{"compound": "NaAuH2", "space_group": "R-3m", "method": "DFT-HSE06", "calculated E_g [eV]": 2.84}
{"compound": "CaMgS2", "space_group": "Cmcm", "method": "DFT-HSE06", "calculated E_g [eV]": 4.01}